Simulation summary

compound, system, method, remark, "solute segregation energy at the fracture surface, lowest-energy site of both surfaces, relative to an interstitial site in bulk Cu (negative means attraction to the surface) [eV]"
carbon at the Σ7 (111) twist boundary in face-centered cubic copper, A = 1.16 nm² per solute, r2SCAN meta-GGA, not checked against measurements, -0.32